Fe2CoNi (space group Amm2) was studied in PBE, where its net magnetic moment equals 1.89 μB/atom.
LiIrF$_{6}$ (space group R$\bar{3}$) was studied in PBEsol, where its net magnetic moment equals 0.25 μB/atom.
Ni$_{3}$TeO$_{6}$ (space group R3) was studied in r2SCAN (remark: not the ground state), where its net magnetic moment equals 0.60 μB/atom.
Fe$_{2}$PtPd (space group Cmmm) was studied in LDA, where its net magnetic moment equals 1.60 μB/atom.
BaSrRuTiO$_{6}$ (space group F$\bar{4}$3m) was studied in PBE (remark: doubtful), where its net magnetic moment equals 0.20 μB/atom.
Within PBEsol, TiCu$_{3}$O$_{4}$ (space group P2/m) is found to have a net magnetic moment of 0.12 μB/atom.
Al$_{5}$Co$_{2}$MnPtIr (space group Pm) was studied in LDA, where its net magnetic moment equals 0.07 μB/atom.
Within LDA (VWN), MnFePtCo$_{9}$ (space group P3m1) ((0001)-plane biaxial strain: +2%) is found to have a net magnetic moment of 1.68 μB/atom.